Calculated properties

decomposition of surface-bound SiH₂OC(CH₃)(CHC(CH₃)(O)) to adsorbed acetylacetonate and adsorbed SiH₂ on ruthenium (0001) (acac: acetylacetonate) was studied in harmonic transition-state theory on rev-vdW-DF2 (remark: this method missed its lab check on barriers), where its log10 of the forward rate constant in s⁻¹ at 200 °C equals 8.0, its log10 of the forward rate constant in s⁻¹ at 300 °C equals 9.0, its log10 of the forward rate constant in s⁻¹ at 400 °C equals 9.8 and its log10 k_b (s⁻¹ per site, unit coverages) at 300 °C equals 8.5. CHNH adsorbed on the Ni/Si termination of NiSi(111) was studied in r²SCAN+rVV10//rev-vdW-DF2 (remark: the same calculation in rev-vdW-DF2 missed its lab check), where its E_f [CH₄(g)/NH₃(g)/H₂(g) reference] equals 0.71 eV. The reaction P=O + NH3 → P(NH2)-OH of one molecule with one P=O bond in phosphosilicate glass with one P to eight Si (modelled as Si32P4O74) (at the bond with the lowest transition state found) was studied in PBE0-D3(BJ) on r²SCAN+rVV10 geometries (remark: barely checked against measurements; the glass is a bond-switching model; probably about 0.2 eV too low, to judge by coupled cluster on molecules; includes the molecule's move from another atom, where it may react more easily), where its ΔE‡ relative to the molecule's lowest minimum beside the bond equals 1.65 eV. A full inhibitor layer of 1,2-ethanedithiol (bound by ethanedithiol → C2H5S2* + ½ H2) on clean copper (111) surface (1.48 nm² cell, 6.1 molecules per nm²) was studied in r²SCAN+rVV10, where its diameter of the largest hole left once the weakest-bound molecule is removed equals 2.8 Å, its fractional coverage based on van der Waals radii equals 0.98, its largest pinhole diameter equals 0.4 Å and its mean molecular height above the surface, measured to the topmost atom equals 6.1 Å. Butanal adsorbed on amorphous Si3N4 with 4.3 NH2 and 4.3 NH per nm² (1.16 nm² cell) was studied in r²SCAN+rVV10 (remark: one patch of a glass that a learned potential made; the slab has a lower form), where its d_min(O_molecule–H_surface) equals 2.05 Å and its total Bader charge of the adsorbed molecule equals -0.04 e. Within r²SCAN, interstitial Co in amorphous Si₂N₂O (charge 0, mean over cells' lowest sites) (remark: this method missed its lab check; a learned potential made the glass; the guest binds to a flaw of the glass in some cells) is found to have a d_min(Co–X), X = any neighbouring atom of 1.93 Å. gaseous GeH2(SH) (name: dihydrido(sulfanyl)germanium) was studied in ωB97M-V//ωB97X-D3(BJ) (remark: not checked against measurements), where its EA_ad equals 2.07 eV. a perfect crystal of C11b WSi2 (pulled normal to (101) at 0 K with the lateral lattice held and no shear, in its smallest cell, which allows no slip, tension positive) was studied in RPBE, where its normal stress σ at a strain of 30% equals 30.6 GPa. Within r²SCAN-D4//ωB97X-D3(BJ), the gas-phase dissociative electron attachment e⁻ + Si(OH)(OtBu) → Si(OH) + OtBu⁻ (remark: not checked against measurements) is found to have a thermochemical threshold E_th(0 K) of 2.91 eV. Within rev-vdW-DF2, CH₃CH₂I* → CH₂CH₂I* + H* on Mo(110) already carrying 2.7 × 10¹⁴ CH₂CHCH₂/cm² (1.12 nm² cell) (remark: the barrier may be too high, as the path starts above the reactants' lowest state; the saddle is mainly another motion than the bond's breaking; further bonds break past the saddle) is found to have a r(C···H) of the scissile bond in the transition structure of 1.18 Å, an imaginary frequency of the transition state (magnitude, rigid slab) of 43 1/cm, a net Bader charge of the adsorbate at the transition state of -0.43 e and a ZPE difference between transition state and initial state of -0.07 eV. A vacancy of Ti next to interstitial H in tetragonal SrTiO3 (I4/mcm) (charge -3, atom: Ti with 6 O at 1.78 to 2.06 Å, 3.9 Å from the defect) was studied in PBEsol ΔSCF on r²SCAN geometries (remark: such values missed their lab check, which had only other elements), where its E_B(Ti 2p) − E_B(Ti 2p, perfect crystal) equals -0.39 eV. Within HSE06, the N-Si pair (NO–SiHf) in HfO₂ (Pca2₁) (in its lowest form at each charge) (remark: not checked against measurements) is found to have a lowest principal value of the elastic dipole tensor for q = +3, E_F = E_VBM (positive = expansive) of -8.6 eV, a middle principal elastic dipole moment at charge +3, Fermi level at VBM (sign convention: positive expands the crystal) of -0.4 eV and an elastic dipole tensor, max. principal value (q = +3, E_F at VBM, > 0 for expansion) of 2.4 eV.